DFT results

Crystal, Space group, Method, Result
BaSc2Sn2O, P4/mmm, r²SCAN, quadrupole coupling size (Sc) 6.39 MHz; highest NQR line (Sc) 1.24 MHz; field gradient Vzz (Sn) 21.4 ×10²¹ V/m²; field gradient's asymmetry (Sn) 0.00; field gradient Vzz (O) -1.69 ×10²¹ V/m²; field gradient's asymmetry (O) 0.00
Cs₂PuCl₆ (dicesium hexachloroplutonate), "P-3m1, trigonal", r2SCAN+rVV10 shifted to the HSE06 gap, theoretical onset above band gap 0.14 eV; onset of direct absorption at 10 per μm 4.98 eV; direct absorption at 589 nm 0.00 per μm; efficiency of an ideal solar cell 0.5 μm thick by direct absorption 4.9 %
ZrTi₃C₂Sb₂, "P3m1, trigonal", r²SCAN, "band centre from the Fermi level (filled shells, Sb 5s) -10.03 eV; electrons per atom (filled shells, Sb 5p) 3.5; band centre from the Fermi level (filled shells, Sb 5p) -3.73 eV"
YPtZn4, Cmcm, r²SCAN, interband ε2 (3 eV) 8.3; interband ε2 (5 eV) 5.5